DFT results

formula & symmetry & case & theory & average nearest-neighbor outward relaxation at the defect site [Å] & largest host-atom relaxation distance [Å] \\
\hline
Hf2BN & Cmcm & neutral Hf vacancy (7-fold site), 32-atom cell & r2SCAN meta-GGA & -0.002 & 0.111 \\